We ran r2SCAN+D3(BJ)+SOC on C11b Ti₂Pd and found that its N(E) within ~0.4 eV of E_F is 0.693 states/eV per atom. When CaPdAs2 [P21/m] is calculated with HSE06, the N(E) within ~0.4 eV of E_F is 0.267 states/eV per atom. We ran r²SCAN on C-site Se (SeC) (site 2 of 2) in monoclinic Lu₄B₃C₄ [#10] (sublattice concentration 1/16) and found that its N(E) within ~0.4 eV of E_F is 0.194 states/eV per atom. When Au-site Pd (PdAu) in orthorhombic NaAuGe [#44] (sublattice concentration 1/8) is calculated with HSE06, the N(E) within ~0.4 eV of E_F is 0.271 states/eV per atom. When hexagonal Nb₂Co₃Sn [#194] is calculated with r2SCAN+rVV10, the N(E) within ~0.4 eV of E_F is 1.244 states/eV per atom. When Ba-site Y (YBa) (8-fold site) in monoclinic Ba₃Zn₂Sn₂ [#12] (sublattice concentration 1/12) is calculated with r²SCAN, the N(E) within ~0.4 eV of E_F is 0.587 states/eV per atom. When MgNi6As3P [P-6m2] is calculated with PBEsol, the N(E) within ~0.4 eV of E_F is 0.568 states/eV per atom and the formation energy referenced to the P-6m2 phases of MgNi₆As₄ and MgNi₆P₄ is -12.02 meV atom⁻¹. When trigonal BaPtBiO₆ [#149] is calculated with HSE06, the N(E) within ~0.4 eV of E_F is 0.572 states/eV per atom. We ran LDA on In-site Sn (SnIn) (site 2 of 2) in rhombohedral In₃AlAs₄ [#166] (sublattice concentration 1/12) and found that its N(E) within ~0.4 eV of E_F is 0.471 states/eV per atom. We ran HSE06 on Pt substituting for Al in A15 Nb3Al [Pm-3n] (12.5% Pt) and found that its N(E) within ~0.4 eV of E_F is 0.886 states/eV per atom. When a neutral Rh-site vacancy (VRh) in orthorhombic FeIr₂Rh [#25] (periodic cell with 32 atoms) is calculated with r²SCAN (remark: not the ground state), the N(E) within ~0.4 eV of E_F is 0.970 states/eV per atom, the spin polarization near the Fermi level is -1.84 %, the total spin magnetic moment of the cell is 27.1 μ_B and the maximum local spin moment is 3.269 μ_B. When a neutral Al vacancy (next to 9 Al, 2 La and 1 Rh) in LaRhAl11 [P-1] (26-atom cell) is calculated with PBEsol, the N(E) within ~0.4 eV of E_F is 0.417 states/eV per atom. When orthorhombic RhPt₂ZnO₆ [#65] is calculated with HSE06, the N(E) within ~0.4 eV of E_F is 0.096 states/eV per atom, the spin polarization near the Fermi level is -61.41 % and the maximum local spin moment is 0.319 μ_B. We ran HSE06 on NiCu4Al2 [R3m] and found that its N(E) within ~0.4 eV of E_F is 0.269 states/eV per atom. We ran AM05 on Hf-site vanadium in hexagonal HfTaB₄ [#191] (sublattice concentration 1/4) and found that its N(E) within ~0.4 eV of E_F is 0.303 states/eV per atom, its total spin magnetic moment of the cell is 0.008 μ_B and its maximum local spin moment is 0.005 μ_B. When triclinic Ta₂W₅MoN₈ [#1] is calculated with r2SCAN+SOC, the N(E) within ~0.4 eV of E_F is 0.438 states/eV per atom. When Au-site Pt (PtAu) in tetragonal Sc₃NiAu₂ [#123] (sublattice concentration 1/8) is calculated with r²SCAN, the N(E) within ~0.4 eV of E_F is 0.668 states/eV per atom. When Co substituting for Rh in Mg3Rh3In [R-3m] (16.7% Co) is calculated with LAK, the N(E) within ~0.4 eV of E_F is 0.436 states/eV per atom. We ran LDA on Mg3Pt4Zn [C2/m] and found that its N(E) within ~0.4 eV of E_F is 0.243 states/eV per atom. When neutral Ru on the Cu site (RuCu) (site 8 of 8) in trigonal RuNiCu₈Al₂ [#156] (periodic cell with 36 atoms) is calculated with vdW-DF-cx, the N(E) within ~0.4 eV of E_F is 0.564 states/eV per atom. When monoclinic In₄La₂PtLi [#6] is calculated with r²SCAN, the N(E) within ~0.4 eV of E_F is 0.566 states/eV per atom. When Ti-site Sb (SbTi) (site 2 of 4) in trigonal HfTi₄S₄Se₆ [#156] (Sb doping level: 6.25%) is calculated with r2SCAN+D3(BJ), the N(E) within ~0.4 eV of E_F is 0.283 states/eV per atom. When a neutral Ge vacancy in SrNiGe2 [R-3m] (32-atom cell) is calculated with PBEsol, the N(E) within ~0.4 eV of E_F is 0.396 states/eV per atom. When rhombohedral GaB₄P₅ [#160] is calculated with v2-sregTM (remark: doubtful: the average over energy may be far from the value at the Fermi level itself, and can even change the other way), the N(E) within ~0.4 eV of E_F is 0.079 states/eV per atom.